Simulation summary

At the DD-PBE0 on HSE06 geometries level, a defect pair of a N monovacancy and a Mg dopant on a B site in h-BN (space group P63/mmc, #194) (at the measured lattice, charge +1, spin 1/2, about Cs symmetry, nucleus: B with 3 N at 1.44 to 1.45 Å, 3.78 Å from the atom with the most spin, mean of 2 alike) shows an isotropic component of the boron-11 hyperfine interaction of 3.51 MHz, a b(¹¹B) (A∥ = a + 2b) of 0.79 MHz, a ¹¹B quadrupolar coupling constant C_Q of 3.74 MHz and an atomic spin population (Voronoi partitioning) of 0.003 electrons.